{"formula": "Ag3 S1 Te1", "sg": "No. 2", "xc": "r2SCAN meta-GGA", "magnetic moment per atom [μ_B/atom]": 0.00}
{"formula": "WC-type HfS", "xc": "r²SCAN+rVV10", "ΔE_f [eV/atom]": -1.74}
{"formula": "As2 K2 Pt1", "sg": "No. 63", "case": "(110)-oriented surface", "xc": "r2SCAN meta-GGA", "surface formation energy [J m-2]": 0.25}
{"formula": "Cu2CdSiO4", "sg": "Pc", "xc": "HSE06 hybrid DFT", "theoretical energy band gap [eV]": 1.37}